## Pd3 V1 (P4/mmm)
r²SCAN+SOC results
density of states within about 0.4 eV of the Fermi level: 0.931 states/eV per atom

## HfNb3PdIn (P1)
rMS-RPBEl results
density of states within about 0.4 eV of the Fermi level: 0.787 states/eV per atom

## O1 Te3 Zn4 (P-43m)
LDA results
density of states within about 0.4 eV of the Fermi level: 0.314 states/eV per atom

## ordered YTe0.75Se1.25 (Fmm2)
rev-vdW-DF2 results
density of states within about 0.4 eV of the Fermi level: 0.181 states/eV per atom

## ordered TaSnS3.5Se0.5 (P3m1), +1.5% strain along [11-20], no Poisson relaxation
LDA results
density of states within about 0.4 eV of the Fermi level: 0.329 states/eV per atom

## S1 Zr2 (P-3m1)
LDA results
density of states within about 0.4 eV of the Fermi level: 0.558 states/eV per atom

## As3 Cu1 Pb2 (Cc), +3% biaxial strain in (010), no Poisson relaxation
SG4 results
density of states within about 0.4 eV of the Fermi level: 0.305 states/eV per atom

## Hf1 Se1 Ta1 Te3 (P1)
optB88-vdW results
density of states within about 0.4 eV of the Fermi level: 0.516 states/eV per atom

## Pt1 Sn3 Sr1 (Fmm2)
PBEsol results
density of states within about 0.4 eV of the Fermi level: 0.331 states/eV per atom
highest zone-centre vibration of the computed cell: 197.8 cm⁻¹

## Mg1 Si1 (Pnma)
r²SCAN-L results
density of states within about 0.4 eV of the Fermi level: 0.267 states/eV per atom

## Sc3RuPt2 (P4/mmm)
SG4 results
density of states within about 0.4 eV of the Fermi level: 0.418 states/eV per atom

## Ir1 Pt1 Rh2 (P2/m)
HSE06 results
density of states within about 0.4 eV of the Fermi level: 1.038 states/eV per atom
highest zone-centre vibration of the computed cell: 238.8 cm⁻¹
energy of mixing from IrRh and PtRh in the R-3m structure: 33.44 meV/atom

## Ag1 As1 Cu2 Te4 (Pmn21)
r2SCAN results
density of states within about 0.4 eV of the Fermi level: 0.342 states/eV per atom
shear modulus (Hill average): 19.06 GPa
Young's modulus (Hill average): 50.91 GPa
Poisson's ratio (Hill average): 0.336
longitudinal speed of sound in a polycrystal: 3.559 km/s
transverse speed of sound in a polycrystal: 1.771 km/s

## TaSn3S5Se3 (Pm)
rVV10+SOC results
density of states within about 0.4 eV of the Fermi level: 0.206 states/eV per atom

## Zr2TaRu6Al3 (Cmmm)
AM05 results
density of states within about 0.4 eV of the Fermi level: 0.470 states/eV per atom

## Ag1 Pd1 Sc2 (Immm)
OFR2 results
density of states within about 0.4 eV of the Fermi level: 0.771 states/eV per atom